Simulation summary

At the r²SCAN level, HfZr2TiO8 (I-42m) (-3% uniaxial strain along [100]) shows an orientationally averaged effective hole mass (harmonic average) of 1.668 m0, an E_strain of 11.27 meV atom⁻¹ and a uniaxial tensile stress (negative in compression) of -10.64 GPa.

According to r²SCAN, vacancy-ordered double perovskite Cs₂TeCl₆ (Fm3̄m) (-2% equibiaxial strain in (001)) (remark: doubtful) has an orientationally averaged effective hole mass (harmonic average) of 1.951 m0.

According to r²SCAN, Ca₂TiZrO₆ (P4/mmm) (P = 4 GPa) (remark: doubtful) has an orientationally averaged effective hole mass (harmonic average) of 1.306 m0.

According to GGA-PBEsol, Pb₂PTaO₆ (Amm2) has an orientationally averaged effective hole mass (harmonic average) of 0.870 m0.